Within GFN1-xTB (tight binding), trigonal W₂MoReS₈ (space group #156) (-0.8% (0001) biaxial strain) (remark: doubtful: it relaxed to a cell whose proportions differ from the given one's by over 8%) is found to have a theoretical energy band gap of 0.00 eV.
Within GGA-PBEsol, Na2CO3 (space group C2/m) (-0.75% biaxial strain in the (001) plane) is found to have a strain-induced change in total energy of 0.487 meV/atom and an average in-plane stress (tensile positive) of -0.879 GPa.
Within rev-vdW-DF2, hexagonal MoReTe₄ (space group #187) is found to have a cell volume per atom of 25.5 Å³ per atom.
Within GGA-PBE, VO2 (space group I4/m) (at 10 GPa) is found to have a net spin moment of 0.33 Bohr magnetons per atom.
monoclinic Ge₅SnSiC₅ (space group #6) (uniaxial [010] strain of -1%) was studied in GGA-PBEsol, where its length of lattice vector a equals 6.168 Å, its unit-cell edge length b equals 3.217 Å, its unit-cell parameter c equals 8.345 Å, its theoretical density equals 5.719 g/cm^3, its average nearest-neighbor distance equals 1.926 Å and its minimum first-shell coordination distance d_min of C equals 1.564 Å.
Within r²SCAN, tetragonal PZT 50/50 (space group #87) is found to have a theoretical smallest direct gap of 2.648 eV.
rock-salt SrTe (space group Fm-3m) (-0.8% biaxial strain in the (001) plane) was studied in GGA-PBE, where its harmonic average of the effective mass of holes over crystal directions equals 0.343 m_e, its strain-induced change in total energy equals 1.635 meV/atom and its average in-plane stress (tensile positive) equals -0.834 GPa.
hexagonal WMoSe₄ (space group #187) (+1.5% (0001) biaxial strain) was studied in GFN1-xTB (tight binding), where its min. optical phonon freq. at Γ (imag. as negative) equals 18.55 cm⁻¹.